Calculated properties

Crystal	Space group	Method	Remark	Formation energy per atom [eV atom⁻¹]
BaCuSbSe3	P2_1/m	DFT-PBEsol	-	-0.84
InGa2P2Sb	Imm2	r2SCAN+SOC	doubtful: it includes the strain energy of another functional's geometry	-0.31
InGaSe2	P3m1	r2SCAN+D3(BJ)	-	-0.64
Hf6Zn4InPb	I4/mmm	vdW-DF2	-	-0.01